First-principles data

[r2SCAN] tetragonal Y₆InAl (#123): Y–Al nearest-neighbor distance = 3.39 Å, first-neighbor distance r(Y–Y) = 3.39 Å, Y–In nearest-neighbor distance = 3.42 Å
[r2SCAN + SOC] C15H14BrN2O3V (Pc): energy separation of the spin-split valence bands = 4 meV, magnitude of the conduction-band spin splitting = 0.00 meV
[r2SCAN] tetragonal V₂Mo₃Ru (#141), 99Ru Mössbauer effect: Ru isomer shift relative to Ru metal = 0.11 mm/s, Ru quadrupole coupling constant = 0.23 mm/s, V_zz(Ru) = 3.00 ×10²¹ V/m², EFG asymmetry (Ru) = 0.00
[r2SCAN+rVV10] trigonal NaCaLaCl₆ (#163): conduction-band density-of-states effective mass = 44 m0, effective conduction band density of states (300 K) = 7.3e+21 cm^-3, energy distance from the lowest conduction band to the next = 0.00 eV, hole effective mass = 2.7 m0, hole DOS mass m_dh = 3.6 m0, valence band effective density of states N_v at 300 K = 1.7e+20 cm^-3